Simulation summary

## a Si vacancy near the interface of SiO2 on relaxed Si0.25Ge0.75(001), 1.0 Å into the Si0.25Ge0.75 from interface 1, at a site bonded to 1 Ge + 1 O + 2 Si
r²SCAN results
remark: one site in one model; one charge is only metastable; the defect moves or rebonds away from this site; includes a wider rearrangement of the stack; its rebonding leaves an atom further out short of a bond; not converged with the cell's size; the same calculation in HSE06 missed its lab check
-2/-3 trap level above the Si0.25Ge0.75 valence band edge: 1.51 eV